Calculated properties

Q: What does HSE06 (relaxed in HSE06) give for hydrogen interstitial defect in a-In-Zn-O, In/Zn = 1/1 (structure 5, 162 atoms per cell, E<sub>F</sub> = E<sub>C</sub>, μ = ½E(H<sub>2</sub>)) (remark: a learned potential made the glass; not checked against measurements; includes a lasting rearrangement of the glass)?
A: The formation energy at the most stable site (charge -1, as a hydroxyl beside two trapped electrons) is 0.27 eV.

Q: What does r2SCAN meta-GGA give for H interstitial in 4:1:1 (In:Sn:Zn) amorphous In-Sn-Zn oxide (structure 6, 150 atoms per cell, E<sub>F</sub> = E<sub>C</sub>, μ = ½E(H<sub>2</sub>)) (remark: a learned potential made the glass; not checked against measurements)?
A: The formation energy at the most stable site (charge +1) is -1.69 eV and the formation energy at the most stable site (charge -1, counting only the hydride at -1) is 1.53 eV.

Task: estimate the HISS result for H interstitial in 2:2:1 (In:Ga:Zn) amorphous In-Ga-Zn oxide (structure 6, 168 atoms per cell, E<sub>F</sub> = E<sub>C</sub>, μ = ½E(H<sub>2</sub>)) (remark: a learned potential made the glass; not checked against measurements; includes a lasting rearrangement of the glass).
Answer: formation energy at the most stable site (charge -1, as a hydroxyl beside two trapped electrons) -0.37 eV

Task: estimate the HSE06 hybrid DFT result for an extra H atom placed interstitially in amorphous In-Ga-Sn-Zn oxide with In:Ga:Sn:Zn = 2:1:1:2 (structure 5, 145 atoms per cell, E<sub>F</sub> = E<sub>C</sub>, μ = ½E(H<sub>2</sub>)) (remark: a learned potential made the glass; not checked against measurements).
Answer: formation energy at the most stable site (charge +1) -1.37 eV, formation energy at the most stable site (charge -1, counting only the hydride at -1) 0.89 eV and formation energy at the most stable site (charge -1, as a hydroxyl beside two trapped electrons) -0.21 eV